Calculated properties

NbSn (#139), -0.8% uniaxial strain along [001] by DFT (r2SCAN) -> mean density of states in a window of roughly ±0.2 eV centred on EF 0.646 states/eV per atom, mean magnitude of the group velocity on the Fermi surface 3.544 10⁵ m/s, strain energy 0.878 meV/atom, uniaxial stress (tension positive) -1.447 GPa
CaRuO4 (#141) by DFT-LDA (remark: doubtful: it includes the strain energy of another functional's geometry) -> formation energy per atom -1.87 eV/atom
MgPbZn4Te6 (#156) by hybrid DFT (HSE06) -> density 5.398 g cm⁻³, mean nearest-neighbour distance 2.716 Å, unit-cell parameter a 4.405 Å, lattice parameter c 23.04 Å, avg. NN distance at the Pb site (4 neighbors) 3.128 Å
Li9BiSb2 (#71), -0.75% biaxial strain in the (001) plane by hybrid DFT (HSE06) -> average volume per atom 17.4 A^3/atom
MgPtNiIn (#216) by PBEsol+SOC -> mean density of states in a window of roughly ±0.2 eV centred on EF 0.517 states/eV per atom, mean magnitude of the group velocity on the Fermi surface 6.476 10⁵ m/s
Pb3Hg5Te8 (#156) by CAM-B3LYP -> computed band gap Eg 2.67 eV
CdGa4Sb4Se (#160) by PET-MAD-S 1.6 (machine-learned potential) -> lowest Γ-point phonon frequency excluding acoustic modes (imaginary reported as negative) 30.62 cm-1
Ni5CoPd3Pt (#25) by EAM (force field) -> lowest Γ-point phonon frequency excluding acoustic modes (imaginary reported as negative) 42.18 cm-1
BaCaAu2As2 (#164) by DFT-LDA -> computed band gap Eg 0.00 eV
IrRh3Al12 (#44), +5.4% shear strain between [100] and [001] by SCAN -> mean density of states in a window of roughly ±0.4 eV centred on EF 0.213 states/eV per atom
Sc6Co3AsP2 (#5) by DFT (r2SCAN) -> unit-cell parameter a 8.414 Å, unit cell dimension b 9.797 Å, lattice parameter c 5.235 Å, density 4.824 g cm⁻³, mean nearest-neighbour distance 2.517 Å, conventional unit cell angle β 111.5 degrees
Ti7Ni6 (#166), +1.5% biaxial strain in the (0001) plane by MEAM (force field) -> strain energy 5.629 meV/atom, direction-averaged in-plane stress σip (positive for tension) 4.272 GPa